{"formula": "thallium(I) metaphosphate (TlPO3)", "sg": "P-42_1c", "case": "uniaxial strain ∥ [001]: -1%", "xc": "DFT (PBEsol)", "average strain perpendicular to the loading direction [%]": 0.314}
{"formula": "Ta2Nb3N5", "sg": "Cm", "case": "under biaxial strain of +1% in the (001) plane", "xc": "DFT (PBE)", "remark": "doubtful", "density of states N(E) averaged over approximately EF ± 0.2 eV [states/eV per atom]": 0.071}
{"formula": "t-hafnium(IV) oxide", "case": "uniaxial strain ∥ [001]: -1.2%", "xc": "WC", "computed band gap [eV]": 4.47, "measured": "unstrained HfO2 (phase not stated): band gap 5.8 eV (approximate)"}
{"formula": "VWS2Se2", "sg": "P3m1", "xc": "r²SCAN+rVV10", "magnetic moment [μB per atom]": 0.16}